amorphous InGaZnO4 (a-InGaZnO4), O atom (bonded to 1 In, 1 Ga and 1 Zn; 2.29 Å from the defect) at interstitial H (charge -1; as a hydroxyl; nearest metals Ga at 2.5 Å, Ga at 2.7 Å, In at 2.7 Å, Zn at 2.7 Å and Ga at 2.8 Å) by DFT (r2SCAN) (remark: such values missed their lab check; a learned potential made the glass; it may ionize in a larger cell; metals trap two of the electrons, and in HSE06 such forms are almost never as stable as charge +1; includes a lasting rearrangement of the glass) -> ¹⁷O quadrupole coupling constant (C_Q) 4.91 MHz, asymmetry parameter η of the electric field gradient tensor 0.65